Computed values

When a single Co adatom on the Mo_0.75Bi_0.25 top layer of Mo(110) is calculated with RPBE (remark: the same calculation in r2SCAN+rVV10 missed its lab check on metal adatoms; the adatom is metastable, as it's lower once it enters or rearranges the surface; functionals disagree on its spin; the added element's arrangement is assumed), the adsorption energy from the free atom (negative if bound) is -3.181 eV.

We ran rev-vdW-DF2 on Pb/1T-PtS2 monolayer (single adatom) (remark: the same calculation in r2SCAN+rVV10 missed its lab check on metal adatoms) and found that its adsorption energy from the free atom (negative if bound) is -1.817 eV.